r2SCAN run on BaSbO2Cl (space group Cmcm, No. 63) finished: barium electric field gradient (Vzz) = 0.64 ×10²¹ V/m², Ba quadrupolar asymmetry parameter ηQ = 0.84, magnitude of CQ(Ba) = 3.68 MHz, highest-frequency Ba NQR line = 2.04 MHz, antimony electric field gradient (Vzz) = -30.2 ×10²¹ V/m², Sb quadrupolar asymmetry parameter ηQ = 0.27